Simulation summary

crystal; symmetry; observed; theory; result
tetragonal Mg₂PbZnSe₄; I4̄2m; -; HISS+SOC; "calculated direct band gap 2.465 eV; harmonic average of the effective mass of holes over crystal directions 0.675 m₀"
2H delafossite AgAlO₂; -; AgAlO2 (β, cristobalite type): band gap 2.83 eV; r2SCAN meta-GGA; calculated band-gap energy 1.90 eV